Q: What does r2SCAN+SOC give for Pb<sub>3</sub>ZnSn<sub>2</sub>Te<sub>6</sub> (space group Amm2, #38) (in the Pb<sub>3</sub>CdSn<sub>2</sub>Te<sub>6</sub> lattice)?
A: The DOS within ~0.4 eV of E<sub>F</sub> is 0.127 states/eV per atom.